the (110) Hf₃TiPd₂ surface (P4mm) (6.8 Å thick film) was studied in GGA-PBEsol, where its surface energy σ equals 2.1 J/m^2.
the (001) trinickel aluminide surface (Pmmn) (8.6 Å thick film) was studied in r²SCAN, where its surface energy σ equals 2.1 J/m^2.
the (010) MgLa₂ZrO₆ surface (P2₁/c) (8.6 Å thick film) was studied in WC (remark: doubtful: it includes the strain energy of another functional's geometry), where its surface energy σ equals 1.3 J/m^2.
the (110) TiRuIrAl surface (F-43m) (10.7 Å thick film) was studied in GGA-PBEsol, where its surface energy σ equals 2.9 J/m^2.
The (010) surface of Y3FeAg (P21/m) (7.6 Å film) was studied in SG4 (remark: doubtful: it includes the strain energy of another functional's geometry), where its surface energy σ equals 1.1 J/m^2.
the (110) WPd₅Cu₄ surface (P4/mmm) (7.9 Å thick film) was studied in r²SCAN+SOC (remark: doubtful: it includes the strain energy of another functional's geometry), where its surface energy σ equals 1.9 J/m^2.
the (110) HfZrMoIr surface (F-43m) (11.5 Å thick film) was studied in HSE (remark: doubtful: it includes the strain energy of another functional's geometry), where its surface energy σ equals 2.5 J/m^2.
the (110) Mg₂Pd₃Zn surface (P4/mmm) (6.3 Å thick film) was studied in WC (remark: doubtful: it includes the strain energy of another functional's geometry), where its surface energy σ equals 1.4 J/m^2.
Within PET-MAD-S 1.6 (machine-learned potential), the (0001) BaMo₃Te₃ surface (P6₃/m) (11.4 Å thick film) is found to have a surface energy σ of 0.8 J/m^2.
Within HSE, the (100) surface of Ca4Zn3In (I4/mmm) (10.4 Å film) (remark: doubtful: it includes the strain energy of another functional's geometry) is found to have a surface energy σ of 0.7 J/m^2.
the (110) Zr₈N₃O₂ surface (C2/m) (5.5 Å thick film) was studied in WC (remark: doubtful: it includes the strain energy of another functional's geometry), where its surface energy σ equals 2.1 J/m^2.
Within r²SCAN+D3(BJ)-ATM, the (110) Ba₃Au₃Ag₂ surface (Cmcm) (8.8 Å thick film) is found to have a surface energy σ of 0.7 J/m^2.